DFT results

a-SiO₂ with an OH site density of 4.1 sites/nm², reaction [CHO2]* + Hf(NMe2)4 → NMe2* + [CHO2]Hf(NMe2)3 (Hf(NMe2)4 = tetrakis(dimethylamido)hafnium) at a full inhibitor layer of HCOOH (bound by HCOOH + OH* → CHO2* + H2O; 4.1 per nm²), less one molecule per cell,, lateral cell area: 1.45 nm² / r²SCAN+rVV10 (remark: one patch of a glass that a learned potential made; the slab has a lower form) / Hf–O distance between the reacting atoms in the transition state 2.66 Å / N–Si distance between the reacting atoms in the transition state 2.72 Å / Hf–N distance between the reacting atoms in the transition state 2.23 Å / O–Si distance between the reacting atoms in the transition state 1.67 Å
MgO (space group Fm-3m), Ba on Mg's site, neutral, 1e20 defects/cm³ / PBEsol (partly with r²SCAN force constants) + T-matrix and Boltzmann transport (remark: the same calculation in r2SCAN missed its lab check) / mean rate of pure mass-difference scattering of phonons by defects at 2 THz 4.0 ns⁻¹ / mean rate of pure mass-difference scattering of phonons by defects at 3 THz 76 ns⁻¹ / mean rate of pure mass-difference scattering of phonons by defects at 4 THz 410 ns⁻¹ / mean rate of pure mass-difference scattering of phonons by defects at 6 THz 55 ns⁻¹ / mean rate of pure mass-difference scattering of phonons by defects at 8 THz 26 ns⁻¹ / mean rate of pure mass-difference scattering of phonons by defects at 12 THz 20 ns⁻¹